Computed values

Pd2CoFe2 [I4mm], on the lattice of Fe2CoNi2 by DFT (r2SCAN) -> magnetic moment 1.70 μ_B/atom
beta-quartz GeO2 [P6222] by optB88-vdW -> effective mass of electrons 0.38 m₀
Nb2SnPbO6 [P4/mmm], +0.8% biaxial strain in the (100) plane by DFT-PBEsol (remark: doubtful) -> E_strained − E_unstrained 1.804 meV per atom
cubic barium zirconium oxide [Pm-3m], +2.25% uniaxial strain along [001] by PBEsol+SOC (remark: doubtful) -> directionally averaged hole effective mass (harmonic mean) 1.273 m₀